DFT results

Task: estimate the r2SCAN+rVV10 result for a free-standing (001) film of 4 cation layers cut from monoclinic (P21/c) Hf0.5Zr0.5O2 (Hf and Zr in alternate planes, in-plane lattice relaxed, with areas as cut, bare) (remark: not checked against measurements; the film left that phase as it relaxed, and what it became depends on the search).
Answer: excess energy per surface area (mean of both faces, relative to the crystal) 1.307 J/m², energy relative to the bulk monoclinic (P21/c) phase 543.0 meV per cation and magnitude of the difference between its faces' vacuum levels 0.00 eV

Q: What does HSE06 on r2SCAN+rVV10 geometries give for an unsupported 2-cation-layer ZrO₂ (001) slab cleaved from the antipolar Pbca phase (indexed with a = 10.1 Å, b = 5.3 Å, c = 5.1 Å, no adsorbates) (remark: not checked against measurements; the film left that phase as it relaxed, and what it became depends on the search)?
A: The excess energy per surface area (mean of both faces, relative to the crystal) is 1.184 J/m², the energy relative to the bulk monoclinic (P21/c) phase is 1034.0 meV per cation and the magnitude of the difference between its faces' vacuum levels is 0.00 eV.